Within TPSS, Pd2Rb3CsH8 (space group P-4) (remark: doubtful: it includes the strain energy of another functional's geometry) is found to have an E_mix (ref. Cs2PdH4 and Rb2PdH4, both P42/mnm) of 2.313 meV per atom.